TaWB2 (P21/m), (21-1) surface by r²SCAN (remark: on (21−1), next to Ta and W) => barrier to splitting gaseous N2 in r2SCAN 0.45 eV
Y2CoCuGa2 (Pmc21), (011) facet by r²SCAN (remark: on the second side of (011), with the saddle 0.58 eV below the gas) => barrier to splitting gaseous N2 in r2SCAN 0.00 eV
Ti2GeSi3 (C2), (13-1) facet by r²SCAN (remark: on the TiGeSi side of (13−1), next to Si and Ti) => barrier to splitting gaseous N2 in r2SCAN 0.02 eV, barrier to splitting adsorbed N2 in r2SCAN 0.72 eV, transition-state energy for splitting N2 in r2SCAN 0.02 eV, energy of N2's fragments side by side in r2SCAN -1.33 eV
TiTaGeSi3 (C2), (13-1) facet by r²SCAN (remark: on the TaGeSi side of (13−1), next to Si and Ta) => barrier to splitting gaseous N2 in r2SCAN 0.60 eV, energy of N2's fragments side by side in r2SCAN -1.52 eV
Ca2Ir2Sn (C2/c), (11-1) facet by r²SCAN (remark: on (11−1), next to Ca and Ir) => barrier to splitting gaseous N2 in r2SCAN 1.41 eV, barrier to splitting adsorbed N2 in r2SCAN 2.73 eV, transition-state energy for splitting N2 in r2SCAN 1.410 eV, energy of N2's fragments side by side in r2SCAN -0.40 eV
YRh3 (P63/mmc), (10-10) facet by r²SCAN (remark: on (10−10), next to Rh and Y) => barrier to splitting gaseous N2 in r2SCAN 0.35 eV, barrier to splitting adsorbed N2 in r2SCAN 1.70 eV, transition-state energy for splitting N2 in r2SCAN 0.35 eV, energy of N2's fragments side by side in r2SCAN 0.25 eV
Er3Ru2GaGe2 (Cmcm), (010) facet by r²SCAN (remark: on (010), with the saddle 0.68 eV below the gas) => barrier to splitting gaseous N2 in r2SCAN 0.00 eV
FeBe2 (Fd-3m), (111) facet by r²SCAN (remark: on the Fe side of (111), nearest to Fe) => barrier to splitting gaseous N2 in r2SCAN 0.08 eV
LaCuZn4 (P-6m2), (10-10) facet by r²SCAN (remark: on the LaZn side of (10−10), next to La and Zn) => barrier to splitting gaseous N2 in r2SCAN 0.01 eV, barrier to splitting adsorbed N2 in r2SCAN 0.73 eV, transition-state energy for splitting N2 in r2SCAN 0.01 eV, energy of N2's fragments side by side in r2SCAN -1.54 eV
La3Ge2Si (Cmcm), (010) facet by r²SCAN (remark: on (010), with the saddle 0.71 eV below the gas) => barrier to splitting gaseous N2 in r2SCAN 0.00 eV
La2Ir5Ga2 (R-3m), (01-111) facet by r²SCAN (remark: on (0 1 −1 11), next to Ir and La) => barrier to splitting gaseous N2 in r2SCAN 0.80 eV, barrier to splitting adsorbed N2 in r2SCAN 1.54 eV, transition-state energy for splitting N2 in r2SCAN 0.80 eV, energy of N2's fragments side by side in r2SCAN -0.60 eV
Li8Al (I4/mmm), (110) surface by r²SCAN (remark: on (110), with the saddle 1.19 eV below the gas) => barrier to splitting gaseous N2 in r2SCAN 0.00 eV
Mo3Al2C (P4132), (110) facet by r²SCAN (remark: on (110), with the saddle 0.37 eV below the gas) => barrier to splitting gaseous N2 in r2SCAN 0.00 eV